DFT results

Task: estimate the r2SCAN+rVV10 result for PbCr2S4 (space group P2/m).
Answer: enthalpy of formation -0.9 eV/atom